First-principles data

hydroxylated monoclinic HfO2(-111), with 2.3 terminal OH and 2.3 bridging OH per nm², surface Hf atom (bonded to 6 O, and to N of the adsorbate; 1.8 Å below the adsorbate-free surface's top heavy atom) beside intact adsorbed HNMe2, coverage 0.76 per nm²; PBEsol ΔSCF on r2SCAN+rVV10 geometries (remark: its lab check passed, but had no case like this; less sure for a transition metal in a compound); core-level Hf 4f7/2 binding-energy shift (relative to the substrate's own line) 0.12 eV